1. Ca<sub>3</sub>Fe<sub>2</sub>O<sub>5</sub>F<sub>2</sub> [I4/mmm]: MACE-MPA-0 (machine-learned potential) Voigt–Reuss–Hill shear modulus 20.80 GPa, E<sub>VRH</sub> 58.94 GPa, elastic stiffness constant C<sub>11</sub> 169.3 GPa, elastic stiffness constant C<sub>12</sub> 117.1 GPa, elastic stiffness constant C<sub>13</sub> 84.04 GPa, elastic stiffness constant C<sub>33</sub> 158.3 GPa
2. ZrTiSi<sub>3</sub> [Cmmm]: HSE06 hybrid DFT cell volume per atom 16.9 Å³ per atom
3. Li<sub>2</sub>MoF<sub>6</sub> [P312], -0.5% (0001) biaxial strain: GGA-PBEsol net spin moment 0.22 Bohr magnetons per atom
4. InSc3N4 [R3m], +1.2% biaxial strain in the (0001) plane: HSE06 hybrid DFT calculated smallest valence-to-conduction band gap at the same k-point 2.779 eV
5. In<sub>6</sub>P<sub>3</sub>BiSb<sub>2</sub> [P3m1]: r2SCAN meta-GGA mass density 5.552 g/cm3, ⟨d<sub>NN</sub>⟩ 2.639 angstrom, length of lattice vector a 4.419 angstrom, lattice constant c 21.83 angstrom, avg. NN distance at the Bi site (4 neighbors) 2.851 angstrom
6. Pd3Pb4 [R-3m]: r2SCAN meta-GGA cell volume per atom 23.6 Å³ per atom
7. NbTi₂KO₆ [C2/m, no. 12]: r²SCAN50 calculated smallest valence-to-conduction band gap at the same k-point 4.365 eV
8. RuP [Immm]: GGA-PBEsol cell volume per atom 13.4 Å³ per atom